Compound	Case	Theory	Result
transition state in the aqueous oxidation of the Si-Si bond of SiH(SiH3)(OH)-SiH3 (a cluster model of silicon) by H2O2	3 further explicit waters, etchant at 1 mol/L, one-step oxidation; at this point: 2 Si-O bonds form, Si-Si breaks, O-O breaks and 2 H transfers	ωB97M-V/SMD//B3LYP-D4	Si(central)–Si(leaving) Wiberg index 0.70; IAO charge on the central Si atom 0.86 e; leaving-silicon IAO charge 0.28 e; Si-O Wiberg bond order (forming bond) 0.54
first intermediate in the aqueous cleavage of the Si-Si bond of SiH2(OH)-SiH2SiH3 (a cluster model of silicon) by HF	3 further explicit waters, etchant at 1 mol/L, associative path; at this point: adduct	ωB97M-V/SMD//B3LYP-D4	Si(central)–Si(leaving) Wiberg index 0.92; IAO charge on the central Si atom 0.97 e; leaving-silicon IAO charge 0.12 e; Si-F WBO (newly formed bond) 0.35
second transition state in the aqueous cleavage of the Si-Si bond of Si(GeH3)(SiH3)(OH)-SiH3 (a cluster model of SiGe) by HF	3 further explicit waters, etchant at 1 mol/L, associative path; at this point: Si-Si breaks and 2 H transfers	ωB97M-V/SMD//B3LYP-D4	Si(central)–Si(leaving) Wiberg index 0.07; IAO charge on the central Si atom 1.13 e; leaving-silicon IAO charge -0.25 e
aqueous SiH2(OH)-Si(SiH3)(GeH3)2	before any attack on the bond shown by the dash	ωB97M-V/SMD//B3LYP-D4	Si(central)–Si(leaving) Wiberg index 0.95; IAO charge on the central Si atom 0.91 e; leaving-silicon IAO charge -0.16 e; E_HOMO -9.358 eV; LUMO energy (may be a diffuse state) 0.706 eV
first intermediate in the aqueous cleavage of the Si-Si bond of Si(OH)3-SiH2OH (a cluster model of silicon) by HF	3 further explicit waters, etchant at 1 mol/L, associative path; at this point: adduct	ωB97M-V/SMD//B3LYP-D4	Si(central)–Si(leaving) Wiberg index 0.84; IAO charge on the central Si atom 1.54 e; leaving-silicon IAO charge 0.71 e; Si-F WBO (newly formed bond) 0.43
intermediate in the aqueous oxidation of the Si-Si bond of SiHF-Si on an edge of a ten-atom cage cut from silicon and capped with H, as on a (100) face (a cluster model of silicon) by HO2⁻	3 further explicit waters, etchant at 1 mol/L, multistep oxidation; at this point: adduct	ωB97M-V/SMD//B3LYP-D4	Si(central)–Si(leaving) Wiberg index 0.93; IAO charge on the central Si atom 0.79 e; leaving-silicon IAO charge 0.01 e; Si-O WBO (newly formed bond) 0.47
first intermediate in the aqueous cleavage of the Si-Si bond of SiF-Si under the dimer of a nine-atom cage cut from Si(100) and capped with H (a cluster model of silicon) by OH⁻	3 further explicit waters, etchant at 1 mol/L, associative path; at this point: adduct	ωB97M-V/SMD//B3LYP-D4	Si(central)–Si(leaving) Wiberg index 0.78; IAO charge on the central Si atom 0.81 e; leaving-silicon IAO charge 0.05 e; Si-O WBO (newly formed bond) 0.67
the second transition state in the aqueous cleavage of the Si-Si bond of Si(SiH3)2(OH)-SiH3 (a cluster model of silicon) by two HF	3 further explicit waters, etchant at 1 mol/L, its parts already together, associative path; at this point: Si-Si breaks	ωB97M-V/SMD//B3LYP-D4	Si(central)–Si(leaving) Wiberg index 0.09; IAO charge on the central Si atom 1.07 e; leaving-silicon IAO charge -0.26 e